HSE06 hybrid DFT predicts that Ni on the Cu site in AgCu4Bi (space group F-43m, No. 216) (1 in 16) has a mean density of states in a window of roughly ±0.4 eV centred on E_F of 0.232 states/eV per atom.
r2SCAN meta-GGA predicts that In substituting for Sr in SrCuO2 (space group Cmcm) (1 in 8) has a mean density of states in a window of roughly ±0.4 eV centred on E_F of 0.228 states/eV per atom.
PBEsol+DMFT gives FeCo4Pt5 (space group Pmmm, No. 47) a computed bandgap energy of 0.00 eV.
DFT (PBEsol) predicts that ordered In0.6Ga0.2Al0.2As0.6Sb0.4 (space group Cm, No. 8) has an atomic volume of 28.3 A^3/atom.
DFT (PBEsol) predicts that silver potassium carbonate (space group Pcca, No. 54) has a shear modulus (VRH average) of 18.04 GPa, a modulus of elasticity (Hill average) of 46.61 GPa and a Poisson's ratio (Hill) of 0.292.
HSE06+D3(BJ) gives As on the Te site (6-fold site) in Te4O9 (space group R-3, No. 148) (1 in 8) (remark: doubtful: it includes the strain energy of another functional's geometry) a substitution energy E_sub of 1.76 eV.
PET-OMat-S (machine-learned potential) gives Ni2AuZn (space group Pmmn, No. 59) (remark: without LO-TO splitting) a highest Γ-point phonon frequency of 230 1/cm.
DFT-LDA gives neutral Zn on the Br site in a sheet of zinc(II) bromide (36-atom cell) (remark: doubtful) an IP of 5.16 eV.
MACE-MPA-0 (machine-learned potential) predicts that TlIn4I5 (space group Immm, No. 71) has a shear modulus (VRH average) of 4.95 GPa, a modulus of elasticity (Hill average) of 13.32 GPa, a Poisson's ratio (Hill) of 0.345, an aggregate compressional wave velocity V_P of 2.078 km s⁻¹, a polycrystalline shear wave velocity of 1.010 km s⁻¹ and a Debye temperature from elastic constants of 95.40 K.
HSE06 hybrid DFT gives a (001)-oriented Mg8PdAu2 surface (space group Immm, No. 71) (18.7 Å film) a mean density of states in a window of roughly ±0.2 eV centred on E_F of 0.345 states/eV per atom.
r2SCAN+rVV10 gives a neutral O monovacancy (1-fold site) in natisite-type Na2TiGeO5 (36-atom cell, from the pure elements) a formation energy E_f of 6.26 eV.
HSE06 hybrid DFT predicts that a (001)-oriented Nb3Ru surface (space group Cmcm, No. 63) (6.8 Å film) (remark: doubtful: it includes the strain energy of another functional's geometry) has a surface formation energy of 2.72 J/m2.
DFT (PBEsol) gives LaTaN2O (space group P2_1/m, No. 11) a Debye temperature from elastic constants of 312.5 K.
BEEF-vdW predicts that Pd substituting for Cu in RuCu3Al8 (space group Pm-3m) (1 in 6) has a substitution energy E_sub of -1.20 eV.
r2SCAN meta-GGA predicts that Bi on the Al site (11-fold site) in Cu2Al3 (space group P-3m1, No. 164) (1 in 18) has a substitution energy E_sub of 2.19 eV.
DFT-LDA gives Ti4ZnInN2 (space group P-6m2, No. 187) a mean density of states in a window of roughly ±0.4 eV centred on E_F of 0.489 states/eV per atom.
DFT (PBEsol) gives a (11-20)-oriented LaRhGa surface (space group P6_3/mmc, No. 194) (8.7 Å film) a mean density of states in a window of roughly ±0.2 eV centred on E_F of 0.732 states/eV per atom.
DFT-LDA predicts that a (0001)-oriented TaIr3 surface (space group R-3m, No. 166) (11.1 Å film) (remark: doubtful: it includes the strain energy of another functional's geometry) has a surface formation energy of 3.49 J/m2.
r2SCAN+D3(BJ) gives the (110) surface of BaSrMgIn (space group F-43m) (8.8 Å film) a computed bandgap energy of 0.00 eV.
r2SCAN+D3(BJ) gives an atomically thin sheet of CuC4NH3I (space group P-1, No. 2) (2 layers) a cleavage energy of 0.26 J/m2.
HSE06 hybrid DFT predicts that a neutral W monovacancy in WMoIrRh (space group Pmmm, No. 47) (32-atom cell) has a mean density of states in a window of roughly ±0.4 eV centred on E_F of 0.500 states/eV per atom.
BLYP gives the (10-10) surface of MgAu2AgAl2 (space group P-3m1) (11.6 Å film) a mean density of states in a window of roughly ±0.2 eV centred on E_F of 0.300 states/eV per atom.
r2SCAN+SOC gives VTa3NbC5 (space group R3m, No. 160) a mean density of states in a window of roughly ±0.4 eV centred on E_F of 0.374 states/eV per atom.
DFT-LDA gives NiAu6Cu5 (space group Immm) a computed bandgap energy of 0.00 eV.